Simulation summary

When Hf2SiN (Immm) is calculated with GGA-PBEsol, the transverse speed of sound in a polycrystal is 1.998 km/s and the elastic Debye temperature is 272.6 K.

We ran PET-OMat-S (machine-learned potential) on La₂MgScNi₄Ga₄ (C2/m, #12) and found that its transverse speed of sound in a polycrystal is 2.095 km/s and its elastic Debye temperature is 265.1 K.

When ordered In₀.₂Al₀.₈Sb (I4̄m2, #119) is calculated with GGA-PBEsol, the transverse speed of sound in a polycrystal is 2.434 km/s and the elastic Debye temperature is 259.2 K.

We ran GGA-PBEsol on K₃RbSeTe (R3m, #160) and found that its transverse speed of sound in a polycrystal is 1.627 km/s and its elastic Debye temperature is 156.0 K.

We ran GGA-PBEsol on Cs₃K₃Br₂ClI₃ (Cm, #8) and found that its transverse speed of sound in a polycrystal is 1.311 km/s and its elastic Debye temperature is 123.7 K.

We ran PET-OMat-S (machine-learned potential) on CoPtCu₁₀ (C2/m, #12) and found that its transverse speed of sound in a polycrystal is 2.269 km/s and its elastic Debye temperature is 330.4 K.

When MgZn₂STeSe (C2, #5) is calculated with PET-MAD-S 1.6 (machine-learned potential), the transverse speed of sound in a polycrystal is 2.372 km/s and the elastic Debye temperature is 271.1 K.

We ran GGA-PBEsol on AgMnInS₃ (P1, #1) and found that its transverse speed of sound in a polycrystal is 1.818 km/s and its elastic Debye temperature is 216.9 K.

We ran GGA-PBEsol on Tl₂PbI₃Cl (Cm, #8) and found that its transverse speed of sound in a polycrystal is 0.718 km/s and its elastic Debye temperature is 69.50 K.

When V₁₀CuAg (C2/m, #12) is calculated with HSE06 hybrid DFT, the transverse speed of sound in a polycrystal is 2.807 km/s and the elastic Debye temperature is 397.0 K.

We ran GGA-PBEsol on Ca₄NAsTe (Cmcm, #63) and found that its transverse speed of sound in a polycrystal is 3.097 km/s and its elastic Debye temperature is 354.3 K.

When Y₂PtAg (Amm2, #38) is calculated with GGA-PBEsol, the transverse speed of sound in a polycrystal is 1.776 km/s and the elastic Debye temperature is 211.0 K.

When CsRhF6 (R-3) is calculated with GGA-PBEsol, the transverse speed of sound in a polycrystal is 1.134 km/s and the elastic Debye temperature is 144.1 K.

We ran r2SCAN meta-GGA on WPd₂ (Immm, #71) and found that its transverse speed of sound in a polycrystal is 2.772 km/s and its elastic Debye temperature is 375.2 K.

When Mg2Nb2O7 (C2/m) is calculated with GGA-PBEsol, the transverse speed of sound in a polycrystal is 2.921 km/s and the elastic Debye temperature is 411.5 K.

When Ba₂Ga₄Te₅Se₃ (Pm, #6) is calculated with PET-OMat-S (machine-learned potential), the transverse speed of sound in a polycrystal is 1.546 km/s and the elastic Debye temperature is 157.1 K.